Computed values

monoclinic PdPtNi₆ (Cm) | DFT (PBEsol) | mean distance d_avg of the 12 nearest atoms from the Ni site: 2.541 Å
orthorhombic AgKO₂ (Pmmm) | hybrid DFT (HSE06) | longest O–neighbour distance in the first coordination sphere: 1.993 Å
PdIn5 (P4/mmm), +1.5% uniaxial strain along [110] | WC | calculated E_g: 0.00 eV
monoclinic C₂₉H₂₃OP (Cc), at 0.5 GPa | rVV10 | lowest zone-center optical phonon frequency (negative if imaginary): 33.52 1/cm
tetragonal GaFeCr₂N (P4/mmm), +2.4% biaxial strain in the (001) plane, other dimensions held | rMS-RPBEl (remark: doubtful) | net magnetic moment μ: 0.64 Bohr magnetons per atom
monoclinic La₂Ba₂O₅ (P2₁/c), +0.75% biaxial strain in the (001) plane | DFT (r2SCAN) | E_strain: 0.670 meV per atom | mean biaxial stress (tension positive): 0.964 GPa
tetragonal Ag₂BaAs₂ (I4/mmm), -0.8% uniaxial strain along [001] | DFT (PBEsol) | spectral reflectance at 589 nm: 39.27 % | real part of the complex refractive index at 589 nm: 2.768 | imaginary refractive index (589 nm): 2.008 | real part of the complex refractive index at 193 nm: 1.376 | imaginary refractive index (193 nm): 1.865
trigonal VMoW₂Te₈ (P3m1) | r2SCAN+rVV10 | E_form: -0.22 eV per atom
orthorhombic CuNaSe (Cmme), +2% biaxial strain in the (001) plane, other dimensions held | hybrid DFT (HSE06) | calculated smallest valence-to-conduction band gap at the same k-point: 3.289 eV | median optical transition energy E_med: 6.043 eV
Au4Ag3In3Sn2 (R3m) | DFT (PBEsol) | lattice parameter a: 4.629 Å | unit cell dimension c: 43.31 Å | density: 10.50 g/cm³ | mean NN distance: 2.743 Å
monoclinic TiPbAs₂O₈ (C2/m) | HSE06+BSE | median optical transition energy E_med: 6.482 eV
HfTiCoIn (P4mm), +2% uniaxial strain along [110] | PBEsol+DMFT | largest paramagnetic-state d-shell local moment at long times: 0.404 μ_B | largest instantaneous d-electron local moment: 1.643 μ_B | ratio of the quasiparticle effective mass to the band mass: 1.338
rhombohedral Ni₃CrS₆ (R3̄), on the lattice of CrMn3S6 | N12 | electronic DOS in a window of about ±0.2 eV centered on the Fermi energy: 0.734 states/eV per atom | spin polarisation in the vicinity of the Fermi level: 7.07 % | maximum local spin moment: 1.814 μ_B
trigonal Al₃PdAg₂ (P3m1) | WC (remark: doubtful) | electronic DOS in a window of about ±0.2 eV centered on the Fermi energy: 0.292 states/eV per atom
Ti2Mn2VNiAl2 (P-4m2) | PBEsol+SOC (remark: doubtful) | net magnetic moment μ: 0.27 Bohr magnetons per atom
orthorhombic CuCaO₂ (Cmmm), +1.5% uniaxial strain along [001] | DFT (r2SCAN) | cell volume per atom: 11.8 Å³/atom
Al2S3 (Imm2) | AM05 | hole eff. mass (directional harmonic avg.): 1.092 m₀
Nb5Ru (P4/mmm) | DFT (PBEsol) | electronic DOS in a window of about ±0.2 eV centered on the Fermi energy: 0.725 states/eV per atom
monoclinic AlCuSTe (C2) | hybrid DFT (HSE06) | calculated E_g: 1.86 eV
InCl₃, nanosheet | HSEsol | calculated E_g: 5.29 eV
tetragonal TaVSi (I4/mmm) | DFT (r2SCAN) | E_form: -0.22 eV per atom
FeRuGa (P21/m) | DFT (r2SCAN) (remark: doubtful: it includes the strain energy of another functional's geometry) | ΔE relative to the Amm2 configuration: -79.22 meV per atom
triclinic C₂₀H₂₀S₂ (P1̄) | rVV10 (remark: doubtful) | hole eff. mass (directional harmonic avg.): 3.051 m₀
tetragonal AlInPt₆ (P4/mmm) | DFT (PBEsol) | E_form: -0.54 eV per atom